DFT results

Q: What does r2SCAN give for Mg2RhIrO6 [R3]?
A: The Rh magnetic moment is 0.28 Bohr magnetons and the Ir magnetic moment is 0.67 Bohr magnetons.

Q: What does r2SCAN give for Fe2NiPt8 [C2/m]?
A: The Fe magnetic moment is 3.45 Bohr magnetons and the Ni magnetic moment is 1.02 Bohr magnetons.

Q: What does r2SCAN+rVV10 give for Rb2AgMnS4 [Fddd]?
A: The Mn magnetic moment is 2.06 Bohr magnetons and the S magnetic moment is -0.04 Bohr magnetons.

Q: What does r2SCAN give for Cs5PaF9 [Cmc2_1]?
A: The Pa magnetic moment is 0.82 Bohr magnetons.

Task: estimate the r2SCAN result for VCoNiRh [Pmmm].
Answer: V magnetic moment -1.03 Bohr magnetons, Co magnetic moment 1.56 Bohr magnetons, Ni magnetic moment 0.31 Bohr magnetons and Rh magnetic moment 0.31 Bohr magnetons

Q: What does r2SCAN+U give for Na5V3F12 [P-62m]?
A: The V magnetic moment is 2.01 Bohr magnetons.

Task: estimate the r2SCAN result for Fr3Zn2F8 [R-3m].
Answer: Zn magnetic moment 0.12 Bohr magnetons

Q: What does r2SCAN+rVV10 give for LiPaTiSe4 [Imma]?
A: The Pa magnetic moment is 0.60 Bohr magnetons and the Ti magnetic moment is 1.07 Bohr magnetons.